Calculated properties

[r2SCAN+rVV10] orthorhombic OSn (Pca21): calculated smallest direct gap = 2.366 eV [measured: OSn (P4/nmm): smallest direct gap 2.27 eV]
[r2SCAN meta-GGA] Ti4O7 (P-1), V substituting for Ti (site 4 of 4), 1 in 16: lattice constant a = 5.597 Å, lattice constant b = 6.890 Å, lattice constant c = 7.102 Å
[MGGAC] Au2GeSb (Pmmn), (100) surface, 12.5 Å film: density of states within about 0.2 eV of the Fermi level = 0.403 states/eV per atom
[AM05] Ag8Al (I4/mmm) (remark: doubtful: it includes the strain energy of another functional's geometry): formation energy = -0.04 eV/atom
[DFT (PBEsol)] (100) tetragonal Al2AsBP2 surface (I-4m2), 3.6-Å-thick slab: surface energy = 0.68 J/m2
[HISS+SOC] (110) monoclinic Nb5V surface (C2/m), 6.1-Å-thick slab: density of states within about 0.2 eV of the Fermi level = 0.761 states/eV per atom
[r2SCAN meta-GGA] (11-20) trigonal Al3GaN2P2 surface (P3m1), 3.5-Å-thick slab: calculated smallest direct gap = 3.094 eV
[DFT (PBEsol)] tetragonal AgFSrTe (P4/nmm), P incorporated on the Te sublattice (P_Te), on 1 of 8 sublattice sites (remark: doubtful): net spin moment of the cell = 0.329 μB, largest spin moment on one atom = 0.075 μB
[PET-MAD-S 1.6 (machine-learned potential)] monoclinic As2Be4PRb (C2/m): energy of mixing from RbBe4P3 and RbBe4As3 in the R-3m structure = 0.619 meV/atom
[r2SCAN meta-GGA] Sc3TiFe8 (R3m), neutral Fe vacancy (site 4 of 4), 36-atom cell (remark: doubtful): density of states within about 0.4 eV of the Fermi level = 0.568 states/eV per atom, spin polarisation near the Fermi level = -32.59 %, net spin moment of the cell = 39.41 μB, largest spin moment on one atom = 2.648 μB
[DFT (PBEsol)] tetragonal KNaO4PTl (I-4): mean electronic relative permittivity = 3.402, long-wavelength refractive index (mean over directions) = 1.844, birefringence (extraordinary less ordinary index) = 0.057
[SevenNet-l3i5 (machine-learned potential)] (100) tetragonal BaGe2NiRu surface (I-4m2), 8.1-Å-thick slab: surface energy = 0.72 J/m2
[DFT (PBEsol)] monoclinic Au7CdGa2In (C2): density = 14.12 g/cm³, mean distance to the nearest neighbour = 2.692 Å, lattice constant a = 10.13 Å, lattice constant b = 9.164 Å, lattice constant c = 4.841 Å, β of the conventional cell = 114.0 °
[r2SCAN meta-GGA] tetragonal BInNiRh2 (P4/mmm): lattice constant a = 4.109 Å, lattice constant c = 3.887 Å
[HISS] (010) monoclinic Cd5SSeTe3 surface (Cm), 4.4-Å-thick slab: ionization potential = 6.37 eV
[WC] (11-20) hexagonal InOSr3 surface (P63/mmc), 10.9-Å-thick slab: work function = 1.75 eV
[r2SCAN meta-GGA] tetragonal BeTe4Zn3 (I-42m), As incorporated on the Te sublattice (As_Te), on 1 of 16 sublattice sites: lattice constant a = 5.949 Å, lattice constant c = 11.99 Å, mean distance from the doped site to its 4 nearest neighbours = 2.372 Å, change in volume per atom = -1.712 %
[r2SCAN+SOC] Ni5Ge3 (P63/mcm), Sb substituting for Ge, 1 in 12 (remark: doubtful: it includes the strain energy of another functional's geometry): substitution energy = 1.00 eV
[r2SCAN meta-GGA] (001) orthorhombic CuMnPt3 surface (Cmcm), 7.7-Å-thick slab (remark: not the ground state): surface energy = 2.01 J/m2
[DFT (PBEsol)] monoclinic EuKS4Si (P21/m), neutral S monovacancy (V_S) (site 1 of 3), cell size N_atoms = 28: mean outward shift of the defect site's first shell of neighbours = 0.516 Å, largest shift of a host atom = 0.516 Å
[r2SCAN+SOC] β-BW, Ti incorporated on the W sublattice (Ti_W), on 1 of 14 sublattice sites (remark: doubtful: it includes the strain energy of another functional's geometry): substitution energy = -2.23 eV
[DFT (PBEsol)] orthorhombic ordered Mg0.5Zn0.5S (Pmn21), Al incorporated on the Zn sublattice (Al_Zn), on 1 of 16 sublattice sites (remark: doubtful): net spin moment of the cell = 0.249 μB, largest spin moment on one atom = 0.020 μB
[DFT (PBEsol)] zircon (O4SiZr), Ag incorporated on the Zr sublattice (Ag_Zr), on 1 of 6 sublattice sites (remark: doubtful: the moment doesn't fit the electron count, so bands are partly filled on this k-mesh): net spin moment of the cell = 1.125 μB, largest spin moment on one atom = 0.151 μB
[r2SCAN meta-GGA] TaSn2 (P6422), (0001) surface, 14.8 Å film: density of states within about 0.2 eV of the Fermi level = 0.751 states/eV per atom